compound & symmetry & case & theory & remark & result \\
\hline
amorphous In-Zn-O with In:Zn = 2:1 & - & Zn atom (neighbours O at 1.97, 2.00 and 2.03 Å; H at 1.64 Å; nearest metal Zn at 2.97 Å; 1.64 Å from the defect) at interstitial H (charge -1; as H on metal; nearest metals Zn at 1.6 Å, Zn at 1.8 Å, Zn at 2.9 Å, In at 2.9 Å and In at 3.1 Å) & HSE06 ΔSCF on r2SCAN geometries & not checked against measurements; a learned potential made the glass; usually not the lowest form at this charge; without the cell's charged background, about 0.2 eV higher per unit of positive charge & Zn 2p binding energy relative to the average for zinc in the defect-free film 0.36 eV \\
regular Si-Si bond with added NH near the interface of SiO2 on relaxed Si0.25Ge0.75(001) & - & within Si$_{0.25}$Ge$_{0.75}$, 0.7 Å from interface no. 2 & HSE & one site in one model; a lower structure may be missing; not checked against measurements & E$_{pass}$ with N$_2$ and H$_2$ molecules, E$_F$ at midgap of Si$_{0.25}$Ge$_{0.75}$, negative means exothermic -1.24 eV; passivation reaction energy (negative if exothermic) from NH3, releasing H2 (Fermi level at mid-gap of Si0.25Ge0.75) -0.13 eV \\
amorphous phase of In-Ga-Zn-O with 2:1:3 cation stoichiometry & - & In atom (bonded to 6 O at 2.06 to 2.47 Å), pristine structure from quench run 6 & r²SCAN & such values missed their lab check, which had only other elements; a learned potential made the glass; the sign means little, as η is near 1 & ¹¹⁵In quadrupolar coupling constant C_Q 360 MHz; η (EFG) 0.94 \\
amorphous Ga-Zn-O with Ga:Zn = 1:5 & - & H atom (neighbours Zn at 1.74 Å (which has 3 O), Zn at 1.80 Å (3 O), Ga at 2.15 Å (3 O); nearest O at 2.55 and 2.60 Å) at an O vacancy holding one H (charge 0; as H on metal; the missing O was bonded to 1 Ga and 2 Zn; nearest metals Ga at 1.6 Å, Zn at 1.9 Å, Zn at 1.9 Å, Zn at 2.9 Å and Ga at 3.2 Å) & HSE06 on r2SCAN geometries & a learned potential made the glass; it may ionize in a larger cell; this form is never the stable one in HSE06 & s-projected atomic spin population (PAW sphere) 0.053 electrons \\
monoclinic ZrO2 & P21/c & Al on Zr's site next to N on O's site, charge +1, spin 1/2, on the O site with 3 Zr at a mean 2.09 Å, about C1 symmetry, nucleus: Al with 4 O at 1.79 to 2.08 Å and 1 N at 1.93 Å, part of the defect, 1.93 Å from the atom with the most spin & DD-PBE0 on HSE06 geometries & this charge is never the stable one; the isotropic part lacks core polarization & ²⁷Al isotropic hyperfine coupling constant -27.8 MHz; ²⁷Al anisotropic hyperfine constant b (A∥ = a + 2b) 0.76 MHz \\
monoclinic HfO$_2$ & - & Sc–Mg defect pair (Sc$_{Hf}$–Mg$_{Hf}$), charge 0, spin 1/2, about C1 symmetry, nucleus: O with 1 O at 1.33 Å, 1 Mg at 2.28 Å and 1 Hf at 2.31 Å, 1.33 Å from the atom with the most spin & DD-PBE0 on HSE06 geometries & the sign means little, as η is near 1 & quadrupolar coupling constant χ of oxygen-17 15.2 MHz \\
non-polar orthorhombic Hf$_{0.5}$Zr$_{0.5}$O$_2$ (space group Pbcn) doped with 12.5 cat.% Ti & - & film constrained in plane to the (001) net of the polar phase, biaxially strained by 0%, own lowest-energy orientation, alloy modeled by one Hf$_{14}$Zr$_{14}$Ti$_4$O$_{64}$ SQS & HSE06 on r2SCAN+rVV10 geometries & not checked against measurements & calculated band-gap energy (counting any defect levels) 4.9 eV \\
MgO & - & Ti–Al defect pair (Ti$_{Mg}$–Al$_{Mg}$), charge state 0, total spin 3/2, approximate point group C2v & r2SCAN on HSE06 geometries & - & total net spin on aluminum atoms 0.01 electrons; total net spin on magnesium atoms 0.30 electrons; total net spin on oxygen atoms 0.53 electrons; total net spin on titanium atoms 2.15 electrons \\
α-cristobalite SiO2(101) with 4.9 single silanols per nm² & - & reaction O-SiMe2Cl* + H2O → O-SiMe2(OH)* + HCl (co-reactant's ligand exchange; following O-H* + SiMe2Cl2 → O-SiMe2Cl* + HCl; the grafted Si is bonded to one O of the surface), 1.63 nm² cell & r2SCAN+rVV10 & charges from the smooth valence density & Bader partial charge q of the Si reaction center in the transition state 2.93 e; Bader partial charge q of the Cl reaction center in the transition state -0.74 e \\
TiSi$_2$ & Fddd & osmium impurity atoms dissolved, element-rich limits at μ$_i$ = μ$_i$(pure element) or where a vacancy formation energy reaches zero, other compounds neglected & r²SCAN & this method missed its lab check & Ti-rich equilibrium activation enthalpy of diffusion via V_Ti, with its most stable site as the zero of energy 8.29 eV; Q (V_Ti mechanism, equilibrium, Si-rich, from the most stable site) 6.66 eV \\
W & Pm$\bar{3}$n & vacancy-mediated Fe diffusion, occupying the W lattice site, associated with a missing W atom & r²SCAN & not checked against measurements & migration energy for three-dimensional diffusion 3.01 eV; highest transition-state energy among the impurity hops, referenced to the ground-state impurity–vacancy complex 2.31 eV; binding energy of the solute–vacancy pair (positive values mean binding) 0.05 eV \\
bare 4H-SiC(11-20) & - & recoil ejection of Si from the surface, individual trajectory of silicon recoiling perpendicularly outward from 0.23 Å below the slab's highest atom, initial kinetic energy 14.0 eV, 3 Si–C bonds to the surface, 0 K, 1.07 nm² cell & r2SCAN molecular dynamics & - & atomic-sphere magnetic moment of the Si at t = 54.75 fs 0.44 Bohr magnetons; atomic-sphere magnetic moment of the Si at t = 69.74 fs 0.50 Bohr magnetons; atomic-sphere magnetic moment of the Si at t = 90.53 fs 0.54 Bohr magnetons \\
Mg in place of one Ni atom in the top plane of the ferromagnetic Ni(100) surface & - & - & r2SCAN+rVV10 on rescaled rev-vdW-DF2 geometries & the same calculation in rev-vdW-DF2 missed its lab check on pure metals & substitution energy of Mg for Ni relative to solid Mg and ferromagnetic bulk Ni -1.22 eV; energy of the impurity at this site relative to the same kind of site 5.2 Å deep (negative means more stable here) -1.27 eV \\
CH$_2$-bridged OSG (SiCOH) with CH$_2$ at 25% of the bridging sites (modeled as Si$_{32}$C$_{16}$O$_{48}$H$_{32}$) & - & reaction Si-C + CH3OH → Si-OCH3 + H-C of one molecule with one Si-C bond, one typical bond, r = 1.85 Å, θ(Si–C–X) = 109°/109°/110°, nearest neighbors of attacked Si: 2 O and 2 C, of leaving C: 2 H and 2 Si & transition-state theory on r2SCAN+rVV10 & not checked against measurements; the glass is a bond-switching model; no tunnelling or back reaction & lg A at 900 °C (prefactor A in s⁻¹, incl. ZPVE contribution) 12.8 \\
the gas-phase dissociative ionization e⁻ + SbMe2(NiPr2) → SbMe2⁺ + NiPr2 + 2 e⁻ & - & - & r2SCAN-D4//ωB97X-D3(BJ) & not checked against measurements & thermodynamic threshold (T = 0 K) 9.52 eV \\
GaSe(1L)/In$_2$Te$_3$(1L) stack (polar In$_2$Te$_3$, α-In$_2$Se$_3$ prototype) & - & 2×2/√3×√3 interface, twist θ = 30°, polar sheet strained to commensurability, its P toward GaSe, contact on its CN = 4 side & optB86b-vdW & not checked against measurements & absolute VBM position (referenced to the vacuum above) -4.788 eV; conduction band edge with respect to the vacuum level above the slab -4.276 eV \\
gaseous AlCl2(OiPr) & - & name: dichloro(isopropoxo)aluminium & binary-encounter-Bethe (BEB) theory on G0W0 levels//ωB97X-D3(BJ) & not checked against measurements & k$_{ion}$ (Maxwellian electrons, k$_{BT}$ = 2 eV) 2.7e-16 m³/s; k$_{ion}$ (Maxwellian electrons, k$_{BT}$ = 3 eV) 2.8e-15 m³/s; k$_{ion}$ (Maxwellian electrons, k$_{BT}$ = 5 eV) 2.2e-14 m³/s; k$_{ion}$ (Maxwellian electrons, k$_{BT}$ = 10 eV) 1.3e-13 m³/s \\
NH$_3$(ads) → NH$_2$(ads) + H(ads) on Me-amd-precovered (3.1 nm⁻²) Ru(0001) & - & 1.59 nm² cell, Me-amd: N,N'-dimethylacetamidinate & rev-vdW-DF2 & - & r(N···H) of the scissile bond in the transition structure 1.40 Å; transition-state imaginary-mode wavenumber with immobile slab atoms, sign dropped 1260 cm⁻¹; q$_{ads}$(TS), net Bader charge -0.23 e; ZPE(TS) − ZPE(reactant state) -0.23 eV \\
IrO$_2$ & P4$_2$/mnm & Ta replacing Ir (Ta$_{Ir}$), element-rich limits at μ$_i$ = μ$_i$(pure element) or where a vacancy formation energy reaches zero, other compounds neglected & optB86b-vdW on r2SCAN geometries & not checked against measurements & solution energy of Ta under Ir-rich conditions, relative to bulk Ta -5.91 eV; solution energy of Ta under O-rich conditions, relative to bulk Ta -8.75 eV \\
SiMe3(NMe2) adsorbed on AlN(10-10), with one F on each top Al and one H on each top N & - & molecularly adsorbed at 1.08 per nm² & RPBE-D3//r2SCAN+rVV10 & not checked against measurements & adsorbate binding energy E$_b$ (more negative = stronger binding) -0.61 eV \\
Pt(111)/w-AlN(0001)/Pt(111) capacitor in short circuit & - & 8 cation planes thick, fcc Pt strained to fit the film, abrupt single-domain model, with 2/3 N added for each outermost cation at its top interface, polarized away from the top interface & RPBE on r2SCAN+rVV10 geometries & not checked against measurements; an electrode reconstructed; an electrode reconstructed in the reference capacitor; includes any change in the interface's reconstruction & energy change on adding nitrogen to the stoichiometric interface from N$_2$ at 0 K, no correction applied 1.57 eV per N added \\
diamond(100)-(2×1), with one H on each dimer atom, after adsorbing 4.0 HCl per nm² & - & removal of one surface atom as CH2(g), 1.01 nm² cell & RPBE//r2SCAN+rVV10 & not checked against measurements; a rebuilt layer, which a real surface needn't reach; an upper bound & energy required for removal at the least strongly held site found, any ligands being taken from the surface 5.13 eV \\
gas-phase dissociative ionization e⁻ + Co(C2Me2)(CO)2(NO) → Co(CO)2(NO)⁺ + MeC≡CMe + 2 e⁻ & - & C2Me2: 2-butyne & r2SCAN-D4//ωB97X-D3(BJ) & not checked against measurements & thermodynamic threshold (T = 0 K) 9.36 eV \\
aqueous cleavage of the Si-O bond of Si-OH at a bridgehead of the cage Si(OSiH2O)3SiH (a cluster model of SiO2) by H3PO4 & - & 3 additional explicit H₂O, etchant at 1 mol L⁻¹, associative reaction path & B3LYP-D4/C-PCM & this method missed its lab check & Gibbs free energy increase at 25 °C between the two points that define the ωB97M-V barrier 55.7 kJ/mol \\
InGaZnO$_4$ (amorphous) & - & reaction Zn-O + NH3 → Zn-NH2 + H-O of one molecule with one Zn-O bond, one 1.97-Å bond chosen as typical, the Zn under attack bonded to 5 O, the departing O to 1 Ga, 1 Zn and 1 In at 99° and 126° to that bond & PBE0-D3(BJ) on r2SCAN+rVV10 geometries & a learned potential made the glass; the attacked bond doesn't fully break & calculated E$_{LUMO}$ − E$_{HOMO}$ at Γ for the TS cell 3.30 eV; calculated HOMO–LUMO gap of the product cell at Γ 3.04 eV \\
Zn-doped Si$_3$Ge (P-4m2, 6.25% of Ge sites substituted, 7.5×10²⁰ cm⁻³) & - & neutral dopants arranged periodically in an ordered alloy, fixed undoped r2SCAN cell, without spin-orbit interaction & HSE06 on r2SCAN geometries & not checked against measurements; the band is ill-defined at some k-points & doped-to-undoped band velocity ratio at the Fermi surface, corrected for supercell band folding 0.95; spectral weight of the unfolded band at the Fermi surface 70 %; relative Zn weight in the band's Fermi-surface states 8.7 %; projected weight of the undoped band on the atom to be replaced, at the Fermi surface 2.1 % \\
InSb (F-43m) with Y on 3.12% of the In sites (4.5×10²⁰ cm⁻³) & - & periodic array of neutral dopants, at the undoped r2SCAN+rVV10 lattice, no spin-orbit coupling & TASK on r2SCAN geometries & the same calculation in HSE06 missed its lab check & calculated change in E$_g$ with doping (host-like valence edge to host-like conduction edge) 0.156 eV \\
clean α-Al$_2$O$_3$(0001) & - & surface Al atom (bonded to 3 O, and to C of the adsorbate; 0.3 Å above the adsorbate-free surface's top heavy atom) beside the adsorbed product of the step CCTBA → CO* + C11H10Co2O5* (CCTBA dissociates at its Co-C bond), adsorbate coverage of 0.73 per nm² & PBEsol ΔSCF on r2SCAN+rVV10 geometries & its lab check passed, but had no case like this; its calibration, in a metal, may not carry over; the product may have lower forms & binding energy E$_b$ of the aluminum 2p3/2 level with respect to the vacuum level of the surface without adsorbates (calibrated to one measured line) 78.53 eV \\
slab of Pca2_1 ZrO$_2$(111) in contact on both sides with the (111) surface of short-circuited chromium electrodes & - & 6 cation layers thick, bcc Cr strained to match the film, single domain with abrupt interfaces, polarization relative to cubic fluorite & RPBE on r2SCAN+rVV10 geometries & the same calculation in r2SCAN+rVV10 missed its lab check; the electrode is strained by up to 6.5%; an electrode reconstructed; sensitive to spin; includes any change in the interface's bonding & n-type SBH difference between polarization states (away from minus toward the electrode) -0.35 eV \\
the gas-phase dissociative ionization e⁻ + Si(NMe2)(OEt) → Si(OEt) + NMe2⁺ (rearranged) + 2 e⁻ & - & - & ωB97M-V//ωB97X-D3(BJ) & not checked against measurements & thermodynamic threshold (T = 0 K) 9.75 eV \\
H$_2$S/zb-ZnS(110) (one molecule per top-layer Zn, 1/3 dissociated into SH and H) & - & band of the bend of SH bonded to Zn (one mode per cell) at the reacting site before the step S-H* + MoO2Cl2 → S-MoO2Cl* + HCl, cell area 1.2 nm² & GGA-PBEsol & not checked against measurements & per-cell infrared absorption intensity for light polarized normal to the surface 2.1 km/mol \\
the gas-phase dissociative electron attachment e⁻ + SnCl2(NEtMe) → SnCl2 + NEtMe⁻ & - & - & CCSD(T)//ωB97X-D3(BJ) & not checked against measurements & thermodynamic threshold (T = 0 K) 0.45 eV \\